Computed values

Compound  Theory  Remark  Hole barrier from the first layer into the second [eV]
Al0.9375Ga0.0625N/In0.125Al0.875N on GaN(0001)  HSE06 with spin–orbit coupling  this method failed a lab check: barrier for holes  0.018